compound, system, method, remark, thermodynamic threshold energy at 0 K [eV]
gas-phase dissociative ionization e⁻ + iPr-amd → (CH3)2CHNC(CH3)NC(CH3)2 + H⁺ + 2 e⁻, "parent molecule: the neutral radical of the N,N'-diisopropylacetamidinato ligand", B2GP-PLYP-D3(BJ)//ωB97X-D3(BJ), not checked against measurements, 14.73
dipolar dissociation (DD) channel e⁻ + CFI2 → I⁻ + [CFI]⁺ + e⁻ (gas phase), -, CCSD(T)//ωB97X-D3(BJ), not checked against measurements, 7.72
the gas-phase dissociative electron attachment e⁻ + Ru(allyl)Br(CO)2 → RuBr(CO)2⁻ + allyl, -, B2GP-PLYP-D3(BJ)//ωB97X-D3(BJ), not checked against measurements, -0.61
gas-phase dissociative ionization e⁻ + InMe3(NHMe2) → InMe3 + HNMe2⁺ + 2 e⁻, -, B2GP-PLYP-D3(BJ)//ωB97X-D3(BJ), not checked against measurements, 9.01
fragmentation of a free Ru(CO) molecule into CO⁺ + Ru⁻ by inelastic electron scattering, -, ωB97M-V//ωB97X-D3(BJ), not checked against measurements; an atom's spin-orbit lowering may be too small, 15.17
the gas-phase dissociative ionization e⁻ + GaH(NMe3) → GaH⁺ + NMe3 + 2 e⁻, -, B2GP-PLYP-D3(BJ)//ωB97X-D3(BJ), not checked against measurements, 9.01
the gas-phase ion-pair formation e⁻ + HfOBr2 → HfOBr⁺ + Br⁻ + e⁻, -, PBE0-D3(BJ)//ωB97X-D3(BJ), not checked against measurements, 8.63
gas-phase dissociative ionization e⁻ + BMe(NMe2)2 → B(NMe2)2 + CH3⁺ + 2 e⁻, -, r2SCAN-D4//ωB97X-D3(BJ), not checked against measurements, 14.06